Calculations on a (0001)-oriented surface of hexagonal Na3Sb (4.8 Å thick layer) with HSE06@PBE yield an E_vac − E_VBM of 3.10 eV. As measured, Na3Sb (P63/mmc) has an ionisation energy of 3.1 eV (film, effective photoemission threshold of photocathode).
With GGA-PBEsol, we obtain for a (010)-oriented surface of ordered Sc0.5In0.5N [Pmmn] (9.1 Å thick layer) an E_vac − E_VBM of 4.21 eV.
With PBE+rVV10L, we obtain for a nanosheet of WMoS3Se [Pm] (1-layer) (remark: doubtful) an E_vac − E_VBM of 5.84 eV.
With LDA, we obtain for a sheet of AsPS3 [P21/c] (4 layers) an E_vac − E_VBM of 5.53 eV.
With PBE+D3(BJ), we obtain for a (001)-oriented surface of KO4Cl [Pnma] (10.9 Å thick layer) an E_vac − E_VBM of 7.45 eV.
Calculations on a (11-20)-oriented surface of ordered ZnS0.5Se0.5 [R3m] (3.9 Å thick layer) with GGA-PBEsol yield an E_vac − E_VBM of 5.93 eV.
With PBE0@PBE, we obtain for a (010)-oriented surface of Sr2HfO4 [Pbam] (5.2 Å thick layer) an E_vac − E_VBM of 5.68 eV.
With r²SCAN+D3(BJ), we obtain for a nanosheet of Si6As5P (remark: doubtful) an E_vac − E_VBM of 5.64 eV.
With PBE+D3(BJ), we obtain for a (0001)-oriented surface of beta-Si3N4 [P6_3/m] (7.3 Å thick layer) an E_vac − E_VBM of 5.77 eV.
Calculations on a (0001)-oriented surface of hexagonal Y2O3 [P-3m1] (5.9 Å thick layer) with r²SCAN yield an E_vac − E_VBM of 6.67 eV.
With GGA-PBEsol, we obtain for a (11-20)-oriented surface of ordered Mg0.5Zn0.5Te [R3m] (8.8 Å thick layer) an E_vac − E_VBM of 5.53 eV.
Calculations on a nanosheet of α-Sb2Te3 (N = 3 layers) with LDA yield an E_vac − E_VBM of 4.96 eV.
Calculations on a sheet of GeBi2Te4 [R3m] (1 layer) with rev-vdW-DF2 (remark: doubtful) yield an E_vac − E_VBM of 4.81 eV.
Calculations on the (100) surface of InCl [Cmcm] (8.6 Å film) with rSCAN yield an E_vac − E_VBM of 5.36 eV.
Calculations on the (0001) surface of ilmenite-type LiTaO3 [R-3] (19.3 Å film) with HSE06@PBE yield an E_vac − E_VBM of 7.95 eV.
Calculations on a (11-20)-oriented surface of ordered CdS0.5Se0.5 [P3m1] (4.2 Å thick layer) with AM05 yield an E_vac − E_VBM of 6.05 eV.
With PBE0@PBE, we obtain for the (100) surface of orthorhombic MgSiN2 [Pna21] (5.3 Å film) an E_vac − E_VBM of 6.12 eV.
Calculations on a nanosheet of 6H-CdI2 [P3m1] (N = 2 layers) with PBEsol+D3 yield an E_vac − E_VBM of 6.25 eV.
Calculations on a nanosheet of Cu2WS2Se2 [P2] (1-layer) with rSCAN yield an E_vac − E_VBM of 5.67 eV.
Calculations on a (11-20)-oriented surface of InGaS3 [R3c] (12.7 Å thick layer) with PBE0@PBE yield an E_vac − E_VBM of 7.68 eV.
With GGA-PBEsol, we obtain for a (10-10)-oriented surface of 2H-Si0.5Ge0.5 (H-terminated 10.3 Å slab) an E_vac − E_VBM of 4.30 eV.
Calculations on a nanosheet of ZnPS3 [C2/m] (1-layer) with rev-vdW-DF2 yield an E_vac − E_VBM of 6.22 eV.
With PBE+D3(BJ)+SOC, we obtain for a (10-10)-oriented surface of wurtzite AlAs [P6_3mc] (7.0 Å thick layer) an E_vac − E_VBM of 5.37 eV. Measurements on AlAs (F-43m) find an ionisation energy of 6 eV.
With GGA-PBE, we obtain for the (11-20) surface of Mg3ZnO4 [R-3m] (6.0 Å film) an E_vac − E_VBM of 4.89 eV.